Crystal	System	Theory	Remark	Result
short-circuited Mo(110)/Hf0.5Zr0.5O2(001)/Mo(110) capacitor with a polar Pca2_1 film	8 cation planes thick, ordered alloy, bcc Mo strained to fit the film, abrupt single-domain model, polarization counted from cubic fluorite, with W in place of all the outermost cations and 1 O added for each outermost cation at its top interface, polarized toward the top interface, planes counted from the interface that the polarization points away from	r²SCAN+rVV10	not checked against measurements	local cation–anion polar displacement normal to the interface at cation plane 2 0.27 Å; local cation–anion polar displacement normal to the interface at cation plane 3 0.28 Å; local cation–anion polar displacement normal to the interface at cation plane 4 0.29 Å; local cation–anion polar displacement normal to the interface at cation plane 5 0.29 Å; local cation–anion polar displacement normal to the interface at cation plane 6 0.30 Å; local cation–anion polar displacement normal to the interface at cation plane 7 0.31 Å
a shorted capacitor of polar (Pca21) HfO2 (001) between TaN(001) electrodes	8 cation planes thick, rock-salt TaN strained to fit the film, abrupt single-domain model, polarization counted from cubic fluorite, planes counted from the interface that the polarization points away from	r²SCAN+rVV10	not checked against measurements; the electrode is strained by up to 6.4%; an electrode reconstructed	local cation–anion polar displacement normal to the interface at cation plane 2 0.25 Å; local cation–anion polar displacement normal to the interface at cation plane 3 0.25 Å; local cation–anion polar displacement normal to the interface at cation plane 4 0.26 Å; local cation–anion polar displacement normal to the interface at cation plane 5 0.26 Å; local cation–anion polar displacement normal to the interface at cation plane 6 0.26 Å; local cation–anion polar displacement normal to the interface at cation plane 7 0.24 Å
polar Pca2_1 Hf0.5Zr0.5O2(001) slab between the V faces of two VN(111) electrodes shorted together	8 cation planes thick, ordered alloy, rock-salt VN strained to fit the film, abrupt single-domain model, polarization counted from cubic fluorite, planes counted from the interface that the polarization points away from	r²SCAN+rVV10	not checked against measurements	local cation–anion polar displacement normal to the interface at cation plane 2 0.30 Å; local cation–anion polar displacement normal to the interface at cation plane 3 0.31 Å; local cation–anion polar displacement normal to the interface at cation plane 4 0.31 Å; local cation–anion polar displacement normal to the interface at cation plane 5 0.31 Å; local cation–anion polar displacement normal to the interface at cation plane 6 0.32 Å; local cation–anion polar displacement normal to the interface at cation plane 7 0.32 Å
Pca21 HfO2(001) capacitor with VO2-terminated SrVO3(001) electrodes under short-circuit boundary conditions	8 cation planes thick, cubic perovskite SrVO3 strained to fit the film, abrupt single-domain model, polarization counted from cubic fluorite, planes counted from the interface that the polarization points away from	r²SCAN+rVV10	not checked against measurements; the electrode is strained by up to 7.2%; an electrode reconstructed	local cation–anion polar displacement normal to the interface at cation plane 2 0.31 Å; local cation–anion polar displacement normal to the interface at cation plane 3 0.32 Å; local cation–anion polar displacement normal to the interface at cation plane 4 0.32 Å; local cation–anion polar displacement normal to the interface at cation plane 5 0.32 Å; local cation–anion polar displacement normal to the interface at cation plane 6 0.33 Å; local cation–anion polar displacement normal to the interface at cation plane 7 0.35 Å
short-circuited Mo(110)/ZrO2(001)/Mo(110) capacitor with a polar Pca2_1 film	8 cation planes thick, bcc Mo strained to fit the film, abrupt single-domain model, polarization counted from cubic fluorite, planes counted from the interface that the polarization points away from	r²SCAN+rVV10	not checked against measurements	local cation–anion polar displacement normal to the interface at cation plane 2 0.27 Å; local cation–anion polar displacement normal to the interface at cation plane 3 0.28 Å; local cation–anion polar displacement normal to the interface at cation plane 4 0.29 Å; local cation–anion polar displacement normal to the interface at cation plane 5 0.29 Å; local cation–anion polar displacement normal to the interface at cation plane 6 0.29 Å; local cation–anion polar displacement normal to the interface at cation plane 7 0.29 Å
short-circuited W(110)/Hf0.5Zr0.5O2(001)/W(110) capacitor with a polar Pca2_1 film	8 cation planes thick, ordered alloy, bcc W strained to fit the film, abrupt single-domain model, polarization counted from cubic fluorite, with 1/6 O removed for each outermost cation at its top interface, polarized toward the top interface, planes counted from the interface that the polarization points away from	r²SCAN+rVV10	not checked against measurements	local cation–anion polar displacement normal to the interface at cation plane 2 0.29 Å; local cation–anion polar displacement normal to the interface at cation plane 3 0.30 Å; local cation–anion polar displacement normal to the interface at cation plane 4 0.30 Å; local cation–anion polar displacement normal to the interface at cation plane 5 0.31 Å; local cation–anion polar displacement normal to the interface at cation plane 6 0.31 Å; local cation–anion polar displacement normal to the interface at cation plane 7 0.31 Å
short-circuited NiAl(110)/ZrO2(001)/NiAl(110) capacitor with a ferroelectric Pca2_1 film	8 cation layers in the film, NiAl (CsCl prototype) strained to the film's in-plane lattice, sharp-interface monodomain model, P defined with respect to cubic fluorite, layers indexed from tail to head of P	r²SCAN+rVV10	not checked against measurements; the electrode is strained by up to 7.8%; an electrode reconstructed	local cation–anion polar displacement normal to the interface at cation plane 2 0.27 Å; local cation–anion polar displacement normal to the interface at cation plane 3 0.28 Å; local cation–anion polar displacement normal to the interface at cation plane 4 0.28 Å; local cation–anion polar displacement normal to the interface at cation plane 5 0.28 Å; local cation–anion polar displacement normal to the interface at cation plane 6 0.29 Å; local cation–anion polar displacement normal to the interface at cation plane 7 0.29 Å
polar Pca2_1 Hf0.5Zr0.5O2(001) slab between the Ti faces of two TiN(111) electrodes shorted together	10 cation planes thick, ordered alloy, rock-salt TiN strained to fit the film, abrupt single-domain model, polarization counted from cubic fluorite, planes counted from the interface that the polarization points away from	r²SCAN+rVV10	not checked against measurements; the film became distorted at an interface	local cation–anion polar displacement normal to the interface at cation plane 2 0.26 Å; local cation–anion polar displacement normal to the interface at cation plane 3 0.27 Å; local cation–anion polar displacement normal to the interface at cation plane 4 0.27 Å; local cation–anion polar displacement normal to the interface at cation plane 5 0.27 Å; local cation–anion polar displacement normal to the interface at cation plane 6 0.27 Å; local cation–anion polar displacement normal to the interface at cation plane 7 0.27 Å
polar Pca2_1 Hf0.5Zr0.5O2(001) slab between the O faces of two RuO2(100) electrodes shorted together	8 cation planes thick, ordered alloy, rutile RuO2 strained to fit the film, abrupt single-domain model, polarization counted from cubic fluorite, polarized from bottom to top, with one O vacancy in the outermost layer at the top interface, one per 79 Å², neutral cell, planes counted from the interface that the polarization points away from	r²SCAN+rVV10	not checked against measurements; the film became distorted at an interface	local cation–anion polar displacement normal to the interface at cation plane 2 0.05 Å; local cation–anion polar displacement normal to the interface at cation plane 3 0.16 Å; local cation–anion polar displacement normal to the interface at cation plane 4 0.15 Å; local cation–anion polar displacement normal to the interface at cation plane 5 0.16 Å; local cation–anion polar displacement normal to the interface at cation plane 6 0.15 Å; local cation–anion polar displacement normal to the interface at cation plane 7 0.16 Å
polar Pca2_1 HfO2(001) slab between the Ti faces of two TiN(111) electrodes shorted together	film of 6 cation layers, rocksalt TiN strained to the film lattice, monodomain with sharp interfaces, P relative to cubic fluorite, layers numbered from one interface to the other in the direction of P	r²SCAN+rVV10	not checked against measurements	local cation–anion polar displacement normal to the interface at cation plane 2 0.28 Å; local cation–anion polar displacement normal to the interface at cation plane 3 0.29 Å; local cation–anion polar displacement normal to the interface at cation plane 4 0.29 Å; local cation–anion polar displacement normal to the interface at cation plane 5 0.29 Å
short-circuited W(110)/ZrO2(001)/W(110) capacitor with a polar Pca2_1 film	6 cation planes thick, bcc W strained to fit the film, abrupt single-domain model, polarization counted from cubic fluorite, planes counted from the interface that the polarization points away from	r²SCAN+rVV10	not checked against measurements	local cation–anion polar displacement normal to the interface at cation plane 2 0.29 Å; local cation–anion polar displacement normal to the interface at cation plane 3 0.31 Å; local cation–anion polar displacement normal to the interface at cation plane 4 0.31 Å; local cation–anion polar displacement normal to the interface at cation plane 5 0.31 Å
a shorted capacitor of polar (Pca21) HfO2 (001) between Nb(110) electrodes	8 cation planes thick, bcc Nb strained to fit the film, abrupt single-domain model, polarization counted from cubic fluorite, planes counted from the interface that the polarization points away from	r²SCAN+rVV10	not checked against measurements	local cation–anion polar displacement normal to the interface at cation plane 2 0.29 Å; local cation–anion polar displacement normal to the interface at cation plane 3 0.30 Å; local cation–anion polar displacement normal to the interface at cation plane 4 0.30 Å; local cation–anion polar displacement normal to the interface at cation plane 5 0.31 Å; local cation–anion polar displacement normal to the interface at cation plane 6 0.31 Å; local cation–anion polar displacement normal to the interface at cation plane 7 0.33 Å
short-circuited V(110)/ZrO2(001)/V(110) capacitor with a polar Pca2_1 film	8 cation planes thick, bcc V strained to fit the film, abrupt single-domain model, polarization counted from cubic fluorite, planes counted from the interface that the polarization points away from	r²SCAN+rVV10	not checked against measurements	local cation–anion polar displacement normal to the interface at cation plane 2 0.25 Å; local cation–anion polar displacement normal to the interface at cation plane 3 0.26 Å; local cation–anion polar displacement normal to the interface at cation plane 4 0.26 Å; local cation–anion polar displacement normal to the interface at cation plane 5 0.26 Å; local cation–anion polar displacement normal to the interface at cation plane 6 0.25 Å; local cation–anion polar displacement normal to the interface at cation plane 7 0.24 Å
short-circuited RhAl(110)/Hf0.5Zr0.5O2(001)/RhAl(110) capacitor with a ferroelectric Pca2_1 film	8 cation planes thick, ordered alloy, CsCl-type RhAl strained to fit the film, abrupt single-domain model, polarization counted from cubic fluorite, polarized from bottom to top, with one O vacancy in the outermost layer at the bottom interface, one per 79 Å², neutral cell, planes counted from the interface that the polarization points away from	r²SCAN+rVV10	not checked against measurements	local cation–anion polar displacement normal to the interface at cation plane 2 0.31 Å; local cation–anion polar displacement normal to the interface at cation plane 3 0.32 Å; local cation–anion polar displacement normal to the interface at cation plane 4 0.33 Å; local cation–anion polar displacement normal to the interface at cation plane 5 0.33 Å; local cation–anion polar displacement normal to the interface at cation plane 6 0.34 Å; local cation–anion polar displacement normal to the interface at cation plane 7 0.35 Å
a shorted capacitor of polar (Pca21) Hf0.5Zr0.5O2 (001) on Ti-ended TiN(111) and under W(110)	8 cation planes thick, ordered alloy, rock-salt TiN and bcc W strained to fit the film, abrupt single-domain model, polarization counted from cubic fluorite, polarized away from the top interface, planes counted from the interface that the polarization points away from	r²SCAN+rVV10	not checked against measurements; the film became distorted at an interface	local cation–anion polar displacement normal to the interface at cation plane 2 0.23 Å; local cation–anion polar displacement normal to the interface at cation plane 3 0.24 Å; local cation–anion polar displacement normal to the interface at cation plane 4 0.24 Å; local cation–anion polar displacement normal to the interface at cation plane 5 0.24 Å; local cation–anion polar displacement normal to the interface at cation plane 6 0.24 Å; local cation–anion polar displacement normal to the interface at cation plane 7 0.16 Å
metal-ferroelectric-metal stack of (001)-oriented Pca2_1 Hf0.5Zr0.5O2 and Co-terminated CoSi2(001) at zero bias	8 cation planes thick, ordered alloy, fluorite-type CoSi2 strained to fit the film, abrupt single-domain model, polarization counted from cubic fluorite, polarized from bottom to top, with one O vacancy in the outermost layer at the top interface, one per 53 Å², neutral cell, planes counted from the interface that the polarization points away from	r²SCAN+rVV10	not checked against measurements; the electrode is strained by up to 5.1%	local cation–anion polar displacement normal to the interface at cation plane 2 0.35 Å; local cation–anion polar displacement normal to the interface at cation plane 3 0.35 Å; local cation–anion polar displacement normal to the interface at cation plane 4 0.35 Å; local cation–anion polar displacement normal to the interface at cation plane 5 0.36 Å; local cation–anion polar displacement normal to the interface at cation plane 6 0.36 Å; local cation–anion polar displacement normal to the interface at cation plane 7 0.39 Å
short-circuited RuAl(110)/HfO2(001)/RuAl(110) capacitor with a ferroelectric Pca2_1 film	8 cation layers in the film, RuAl (CsCl prototype) strained to the film's in-plane lattice, sharp-interface monodomain model, P defined with respect to cubic fluorite, layers indexed from tail to head of P	r²SCAN+rVV10	not checked against measurements	local cation–anion polar displacement normal to the interface at cation plane 2 0.30 Å; local cation–anion polar displacement normal to the interface at cation plane 3 0.31 Å; local cation–anion polar displacement normal to the interface at cation plane 4 0.31 Å; local cation–anion polar displacement normal to the interface at cation plane 5 0.32 Å; local cation–anion polar displacement normal to the interface at cation plane 6 0.32 Å; local cation–anion polar displacement normal to the interface at cation plane 7 0.33 Å
short-circuited Cu(111)/HfO2(001)/Cu(111) capacitor with a polar Pca2_1 film	8 cation planes thick, fcc Cu strained to fit the film, abrupt single-domain model, polarization counted from cubic fluorite, planes counted from the interface that the polarization points away from	r²SCAN+rVV10	not checked against measurements; the electrode is strained by up to 5.3%	local cation–anion polar displacement normal to the interface at cation plane 2 0.29 Å; local cation–anion polar displacement normal to the interface at cation plane 3 0.31 Å; local cation–anion polar displacement normal to the interface at cation plane 4 0.31 Å; local cation–anion polar displacement normal to the interface at cation plane 5 0.31 Å; local cation–anion polar displacement normal to the interface at cation plane 6 0.32 Å; local cation–anion polar displacement normal to the interface at cation plane 7 0.35 Å
short-circuited Au(111)/Hf0.5Zr0.5O2(001)/Au(111) capacitor with a polar Pca2_1 film	fcc gold strained onto a cation-ordered film of 8 cation planes, sharp-interface monodomain model, polarization relative to the cubic CaF₂-type structure, first plane at the tail of the polarization vector	r²SCAN+rVV10	not checked against measurements; an electrode reconstructed	local cation–anion polar displacement normal to the interface at cation plane 2 0.37 Å; local cation–anion polar displacement normal to the interface at cation plane 3 0.29 Å; local cation–anion polar displacement normal to the interface at cation plane 4 0.30 Å; local cation–anion polar displacement normal to the interface at cation plane 5 0.30 Å; local cation–anion polar displacement normal to the interface at cation plane 6 0.31 Å; local cation–anion polar displacement normal to the interface at cation plane 7 0.35 Å
a shorted capacitor of polar (Pca21) HfO2 (001) between Si-ended NiSi2(001) electrodes	8 cation planes thick, fluorite-type NiSi2 strained to fit the film, abrupt single-domain model, polarization counted from cubic fluorite, planes counted from the interface that the polarization points away from	r²SCAN+rVV10	not checked against measurements; the electrode is strained by up to 6.7%; an electrode reconstructed	local cation–anion polar displacement normal to the interface at cation plane 2 0.28 Å; local cation–anion polar displacement normal to the interface at cation plane 3 0.28 Å; local cation–anion polar displacement normal to the interface at cation plane 4 0.28 Å; local cation–anion polar displacement normal to the interface at cation plane 5 0.28 Å; local cation–anion polar displacement normal to the interface at cation plane 6 0.29 Å; local cation–anion polar displacement normal to the interface at cation plane 7 0.28 Å
short-circuited Al(111)/ZrO2(001)/Al(111) capacitor with a polar Pca2_1 film	8 cation planes thick, fcc Al strained to fit the film, abrupt single-domain model, polarization counted from cubic fluorite, planes counted from the interface that the polarization points away from	r²SCAN+rVV10	not checked against measurements; the electrode is strained by up to 6.5%	local cation–anion polar displacement normal to the interface at cation plane 2 0.30 Å; local cation–anion polar displacement normal to the interface at cation plane 3 0.31 Å; local cation–anion polar displacement normal to the interface at cation plane 4 0.31 Å; local cation–anion polar displacement normal to the interface at cation plane 5 0.31 Å; local cation–anion polar displacement normal to the interface at cation plane 6 0.31 Å; local cation–anion polar displacement normal to the interface at cation plane 7 0.31 Å
a shorted capacitor of polar (Pca21) ZrO2 (001) between B-ended ZrB2(0001) electrodes	8 cation planes thick, AlB2-type ZrB2 strained to fit the film, abrupt single-domain model, polarization counted from cubic fluorite, planes counted from the interface that the polarization points away from	r²SCAN+rVV10	not checked against measurements	local cation–anion polar displacement normal to the interface at cation plane 2 0.30 Å; local cation–anion polar displacement normal to the interface at cation plane 3 0.32 Å; local cation–anion polar displacement normal to the interface at cation plane 4 0.32 Å; local cation–anion polar displacement normal to the interface at cation plane 5 0.33 Å; local cation–anion polar displacement normal to the interface at cation plane 6 0.34 Å; local cation–anion polar displacement normal to the interface at cation plane 7 0.34 Å